r2SCAN predicts that ScTa2C3 [Immm] has a magnetic moment of 0.00 Bohr magnetons per atom.
r2SCAN+rVV10 with HSE06 band edges predicts that P63/mmc Tb(10-10) on P-1 HfZrO4(001) [baddeleyite (001)], fit 2 (remark: this method failed a lab check: a barrier's change between two metals on one substrate; 4f levels left out) has a barrier height ΦBn of 0.753 eV and a barrier height ΦBp of 4.62 eV.
r2SCAN+rVV10 gives monolayer HfS2 on 1T-TaS2 a rigid work of separation of 0.259 J m⁻², a monolayer–substrate separation of 3.25 Å, a WF of the contact of 5.20 eV and a sheet-induced vacuum level shift of 0.0792 eV.
r2SCAN+rVV10 predicts that a Co₂MnGe(111)/Pd₃P₂S₈(0001) stack has a shortest interatomic distance across the interface of 2.17 Å and a potential step due to the interface dipole of -1.54 eV.
r2SCAN+rVV10 predicts that Pm-3m AuZn(111) on P63/mmc NiSb(0001), fit 4 has a shortest interatomic distance across the interface of 2.36 Å.
r2SCAN+rVV10 gives a Cu₃NbS₄(100)/orthorhombic BaTiO₃(100) stack a W_sep of 0.865 J m⁻², a shortest interatomic distance across the interface of 1.98 Å and a potential step due to the interface dipole of 1.21 eV.
r2SCAN+rVV10 predicts that a Ti₄O₅(100)/tetragonal PbTiO₃(100) stack (remark: this method failed a lab check: work of separation) has a W_sep of 2.36 J m⁻².
r2SCAN+rVV10 predicts that a FePt(101)/WS₂(0001) stack (remark: this method failed a lab check: work of separation) has a W_sep of 1.05 J m⁻².